formula; symmetry; case; theory; remark; result
4H-carborundum; -; gallium replacing silicon (site 1 of 2), 1 of 16 replaced; r²SCAN+D3(BJ); doubtful: it includes the strain energy of another functional's geometry; substitution energy E_sub 2.65 eV
rock-salt GeC; Fm-3m; (001) surface, 6.5 Å film; DFT-PBEsol; -; electronic density of states near the Fermi level (within about 0.2 eV) 0.443 states/eV per atom
Ni3Fe; I4/mmm, No. 139; neutral nickel vacancy defect (site 2 of 2), supercell size: 32 atoms; LAK; -; "electronic density of states near the Fermi level (within about 0.4 eV) 0.601 states/eV per atom; spin polarisation of the electronic states near the Fermi level -63.04 %; highest spin magnetic moment among all atomic sites 3.207 μB"
AuCrS2; R-3m; -; DFT-PBE; -; highest spin magnetic moment among all atomic sites 2.925 μB
Sb2Se2Te; R-3m, No. 166; neutral tellurium antisite on the antimony site, +1% biaxial strain in the (0001) plane of the ordered structure, 35-atom supercell, referenced to the pure elements; MACE-MPA-0+D3(BJ) (machine-learned potential); -; energy of formation 0.81 eV
Pt4InSb; C2/m; (010) surface, 4.0 Å film; PET-OMAD-S (machine-learned potential); -; γ_surf 1.56 J/m²
Y3AlO6(010) slab; Cm, No. 8; 3.5 Å thick; PET-OMAD-S (machine-learned potential); -; γ_surf 0.95 J/m²
ordered MgS0.8Se0.2(11-20) slab; R3m, No. 160; 8.1 Å thick; DFT-PBEsol; -; valence band maximum below the vacuum level 6.29 eV
In2GaSe4; -; neutral indium vacancy defect (4-fold site) in a sheet, supercell size: 28 atoms; revPBE; doubtful; electronic density of states near the Fermi level (within about 0.4 eV) 0.124 states/eV per atom
RuIrBr6; P-31m, No. 162; neutral bromine vacancy defect, supercell size: 24 atoms; r²SCAN+D3(BJ); -; "mean radial shift ⟨Δr⟩ of the defect's first neighbours (negative if inward) 0.084 Å; displacement d_max of the most displaced host atom 0.265 Å"
D022 VNi3(100) slab; -; 8.7 Å thick; DFT-PBEsol; -; computed Eg 0.00 eV
ordered In0.5Al0.5N(10-10) slab; R-3m, No. 166; 5.4 Å thick; DFT-PBEsol; doubtful: it includes the strain energy of another functional's geometry; γ_surf 1.92 J/m²